{"formula": "initially bare 4H-SiC(11-20), after adsorbing 29.8 H per nm²", "case": "1.07 nm² cell", "xc": "r2SCAN+rVV10", "remark": "a rebuilt layer, which a real surface needn't reach", "mean Bader charge of added H bonded to 1 Si [e]": -0.70, "average H-Si distance for added H with 1 bonded Si neighbors [angstrom]": 1.490}